formula & symmetry & case & functional & remark & result \\
\hline
Ti3AlC2 & P63/mmc & - & the RPA on formation and cohesion (on r2SCAN's orbitals) & from hcp Ti & formation energy in the random phase approximation -0.825 eV atom⁻¹ \\
NaMgSb & P4/nmm & - & r²SCAN & - & net magnetization 0.00 μ_B/atom \\
TaPd & P4/nmm & - & r²SCAN & - & G-modulus 78 GPa; modulus of elasticity 210 GPa \\
Heusler ScPd$_2$Al & Fm-3m & spin polarization neglected & r²SCAN & - & heat of formation -0.96 eV atom⁻¹ \\
Sc$_3$Ni$_2$Zn$_3$ & Cmcm & (021) face, spin polarization neglected & r²SCAN & - & WF 3.65 eV \\
KAlO$_2$ & Fd-3m & - & DD-RSH-CAM & - & computed energy band gap 7.15 eV \\
MgHg$_2$CdTe$_4$ & I-42m & - & r2SCAN+rVV10 & - & heat of formation -0.46 eV atom⁻¹ \\
LiTm$_3$In$_4$ & P4/mmm & - & r²SCAN & - & heat of formation -0.52 eV atom⁻¹ \\
Fe3Si2O8 & P21/c & - & the RPA on the spins' coupling (on r2SCAN+U's orbitals) & - & RPA energy gain of ferromagnetic over antiparallel alignment -62 meV per magnetic atom \\
Li$_2$Sn(OH)$_6$ & P2$_1$/c & - & r²SCAN & - & heat of formation -1.48 eV atom⁻¹ \\
SrMn$_2$F$_6$ & Pnma & - & r2SCAN+U & - & G-modulus 27 GPa; modulus of elasticity 73 GPa \\
TaAu2 & P6/mmm & - & derived from VASP (r2SCAN) and from the RPA on formation and cohesion (on r2SCAN's orbitals) & - & absolute deviation of the functional's formation energy E$_f$ from the RPA value 0.006 eV atom⁻¹ \\
BaLu$_2$Te$_4$ & Pnma & (101) face & r²SCAN & - & surface formation energy 0.60 J/m^2 \\
AgGa2AsSe2 & I-4m2 & - & r2SCAN+rVV10 & - & G-modulus 23 GPa; modulus of elasticity 62 GPa \\
Y$_5$Ge$_6$ & Cmmm & - & r²SCAN & - & net magnetization 0.00 μ_B/atom \\
K$_2$MgBr$_4$ & Cmmm & - & r2SCAN+rVV10 & - & heat of formation -1.83 eV atom⁻¹ \\
Mg$_2$CdSe$_3$ & Cc & (33-1) face & r²SCAN & - & surface formation energy 0.48 J/m^2 \\
MoRu$_2$ & C2/m & - & r²SCAN & - & ρ$_{0λ}$ 8.1 10⁻¹⁶ Ω m²; ρ × λ (best axis) 6.4 10⁻¹⁶ Ω m²; product of bulk resistivity and mean free path along the least favourable axis 10.3 10⁻¹⁶ Ω m²; charge-current spin polarization P$_j$ (majority spin positive) 0.00 % \\
Ba$_2$MnTeO$_6$ & Fm-3m & - & HSE06 & - & net magnetization 0.00 μ_B/atom \\
Sr$_2$MnSi$_2$O$_7$ melilite & - & - & HSE06 & - & average altermagnetic splitting ⟨ΔE⟩ from HSE06 0.000 eV \\
Ba2SiS4 & Pnma & (001) surface & r²SCAN & - & surface formation energy 0.27 J/m^2 \\
Cs$_2$S$_3$ & Cmc2$_1$ & (221) face & r²SCAN & - & surface formation energy 0.17 J/m^2 \\
CsBeAsO$_4$ & Pna2$_1$ & - & r²SCAN & - & G-modulus 31 GPa; modulus of elasticity 79 GPa \\
TiMoC$_2$ & R-3m & - & r²SCAN & - & D$_{calc}$ 6.85 g/cm^3; energy relative to competing phases 109 meV atom⁻¹; crystal binding energy relative to isolated atoms 6.91 eV atom⁻¹; DOS(E$_F$) 0.31 per eV per atom \\